Calculated properties

cubic GaAg3 [Pm-3m], Al at the Ga position (Al_Ga), 1/8 substitution by DFT-PBEsol (remark: doubtful) → density of states within about 0.4 eV of the Fermi level 0.343 states/eV per atom
HfTaCr4N6 [P3m1], neutral Cr-on-Ta antisite, 48-atom cell by DFT-PBE (remark: not the ground state) → density of states within about 0.4 eV of the Fermi level 0.550 states/eV per atom, spin polarisation near the Fermi level 26.47 %, net spin moment of the cell 32.99 μB, largest spin moment on one atom 1.749 μB